First-principles data

Fe₂Pd₃Au (space group No. 123) was studied in hybrid DFT (HSE06), where its net magnetization equals 1.3 μB/atom.